Simulation summary

When the short-circuited TiN(111)/Pca2_1-Hf0.5Zr0.5O2(001)/TiN(111) heterostructure with each electrode terminated by its Ti plane (t_FE = 8 cation layers, ordered cations, B1-TiN strained to the FE lattice, abrupt monodomain model, P vs. cubic fluorite) is calculated with TASK on r2SCAN+rVV10 geometries (remark: the same calculation in r2SCAN+rVV10 missed its lab check; includes any change in the interface's bonding), the Φ_n(P away from electrode) − Φ_n(P toward electrode) is 0.44 eV.
We ran r2SCAN+rVV10 on a shorted capacitor of polar (Pca21) HfO2 (111) between Pt(111) electrodes (6 cation planes thick, fcc Pt strained to fit the film, abrupt single-domain model, polarization counted from cubic fluorite) (remark: this method missed its lab check; an electrode reconstructed; includes any change in the interface's bonding) and found that its Φ_n(P away from electrode) − Φ_n(P toward electrode) is -0.12 eV, its ferroelectric modulation of the electron barrier height after scaling to a thick film (polarisation away from minus towards the electrode) is -0.11 eV and its eff. screening length is -0.016 Å.